First-principles data

Compound	Case	Functional	Remark	Result
near-interface V_N, Si3N4 on the polar faces of GaN	1.8 Å into amorphous Si3N4 from interface 2 (N face, (000-1), of GaN), site bonded to 3 Si	HSE06 hybrid DFT	one site in one model; this method missed its lab check; includes rebonding	vertical level above valence band of GaN (charge +2 to +1) 3.17 eV; relaxation energy after the vertical transition (charge +2 to +1) 1.55 eV; vertical level above valence band of GaN (charge +1 to +2) 0.35 eV; relaxation energy after the vertical transition (charge +1 to +2) 1.27 eV; mass-weighted displacement ΔQ between the charge states (+2/+1) 11.8 amu^½ Å
missing nitrogen atom near the interface of Al0.5Ga0.5N coherently grown on GaN(0001)	in Al0.5Ga0.5N, 1.5 Å from interface 2 (GaN (000-1), N face, against Al0.5Ga0.5N), 2 Al + 2 Ga first neighbours	HSE06 hybrid DFT	one site in one model; a metastable level; this method missed its lab check	vertical level above valence band of GaN (charge +3 to +2) 1.56 eV; relaxation energy after the vertical transition (charge +3 to +2) 1.07 eV; vertical level above valence band of GaN (charge +2 to +3) -0.50 eV; relaxation energy after the vertical transition (charge +2 to +3) 0.98 eV; mass-weighted displacement ΔQ between the charge states (+3/+2) 3.7 amu^½ Å
Ga vacancy near the HfO2/GaN(0001) interface	4.2 Å deep in GaN from interface 2, the N-polar (000-1) face of GaN in contact with HfO2, 4-fold N coordinated	HSE06 hybrid DFT	one site in one model; a metastable level; the defect moves or rebonds away from this site; this method missed its lab check; includes rebonding	vertical level above valence band of GaN (charge +1 to 0) 3.19 eV; relaxation energy after the vertical transition (charge +1 to 0) 2.19 eV; vertical level above valence band of GaN (charge 0 to +1) 0.34 eV; relaxation energy after the vertical transition (charge 0 to +1) 0.66 eV; mass-weighted displacement ΔQ between the charge states (+1/0) 13.5 amu^½ Å
missing aluminum atom near the interface of Al0.25Ga0.75N coherently grown on GaN(0001)	d = 4.2 Å from interface 1 into Al0.25Ga0.75N, the Ga face (0001) of GaN against Al0.25Ga0.75N, 4-fold N coordination	HSE06 hybrid DFT	one site in one model; this method missed its lab check	vertical level above valence band of GaN (charge -1 to -2) 2.41 eV; relaxation energy after the vertical transition (charge -1 to -2) 0.59 eV; vertical level above valence band of GaN (charge -2 to -1) 1.30 eV; relaxation energy after the vertical transition (charge -2 to -1) 0.51 eV; mass-weighted displacement ΔQ between the charge states (-1/-2) 1.5 amu^½ Å